Calculated properties

Compound, System, Functional, Remark, Energetically favoured charge state with EF at the top of the Al₀.₂₅Ga₀.₇₅N valence band [e], q (EF at Al₀.₂₅Ga₀.₇₅N CBM) [e]
N on O's site near the interface of Al2O3 on Al0.25Ga0.75N(0001), "4.7 Å into the amorphous Al2O3 from interface 1, the Ga face, (0001), of Al0.25Ga0.75N against Al2O3, at a site bonded to 3 Al", DFT (r2SCAN), one site in one model; shallow levels aren't counted; includes a wider rearrangement of the stack, 2, -1
Al_Si near the SiO₂/Al₀.₂₅Ga₀.₇₅N polar-face interfaces, "interface 2 between Al₀.₂₅Ga₀.₇₅N (N face, (000-1)) and amorphous SiO₂, 3.8 Å into the SiO₂, 4 O nearest neighbours", HISS, one site in one model; shallow levels aren't counted, 0.00, -1